Computed values

formula	symmetry	case	lab value	method	result
cubic Laves phase Be2Ta	-	at 12 GPa	-	DFT-r2SCAN	lowest q = 0 optical phonon frequency ν_opt (minus sign if imaginary) 193.3 cm-1
alpha-cristobalite SiO2	P41212	at 8 GPa	SiO2 (cristobalite, P41212) at ambient pressure: density = 2.26 g/cm³ (X-ray density, phase in fly ash sintered at 1200 C, X-ray diffraction); SiO2 (α cristobalite, P41212) at ambient pressure: a = 4.97, c = 6.92 Å	DFT-PBEsol	lattice constant a 4.627 Å; c 6.191 Å; mass per unit volume 3.011 g/cm3; mean nearest-neighbor separation 1.617 Å; shortest O–neighbor distance in the first coordination shell 1.617 Å; distance from oxygen to the furthest atom in its first coordination sphere 1.622 Å
O9 Pb3 Sn1 Ti2	P4/mmm	-	-	DFT-PBE	volume 13.0 Å³ per atom
Zr2SSe3	-	sheet	-	DFT-HSE06	electron affinity (EA) 5.01 eV